DFT results

GeC (P2/m, monoclinic), ultrathin sheet, 1-layer-thick film | HSE06+D3(BJ) | computed bandgap: 0.49 eV
WCr2 (P63/mmc, hexagonal) | HISS | computed bandgap: 0.00 eV
Ge5S2Se2Te (R3m, rhombohedral) | DFT-PBEsol | computed bandgap: 0.24 eV
Cs3H2F (I4/mmm), (100) surface, 10.8 Å film | DFT-r2SCAN | computed bandgap: 2.33 eV
CaMgAgGa (F-43m), (110) surface, 7.3 Å film | DFT-r2SCAN | computed bandgap: 0.00 eV
(110) B2 LuCd surface, 15.3 Å thick layer | vdW-DF-cx | computed bandgap: 0.00 eV
CrIr (P4/mmm, tetragonal) | PBEsol+DMFT | computed bandgap: 0.00 eV
(11-20) Fe2Co2Ni surface (R3m, rhombohedral), 6.2 Å thick layer | HSE12s | computed bandgap: 0.00 eV